First-principles data

| crystal | space group | method | cell volume per atom [Å^3/atom] |
|---|---|---|---|
| tetragonal SrRhZn | P4/nmm | r2SCAN+rVV10 | 21.8 |
| Rb2CaTeO4F2 | I4/mmm | DFT-r2SCAN | 15.5 |
| MnW7Se15Br | Cm | r2SCAN+rVV10 | 20.9 |
| cubic TaPtAl | F-43m | DFT-r2SCAN | 18.3 |
| monoclinic SrLu5Al5SiO18 | P2_1 | DFT-r2SCAN | 9.9 |
| LiCuMgSiO4 | Pc | DFT-r2SCAN | 10.6 |
| rhombohedral GaCrO3 | R3c | DFT-HSE06 | 9.7 |
| monoclinic K2Zn(N3)N | P2/m | r2SCAN+rVV10 | 19.6 |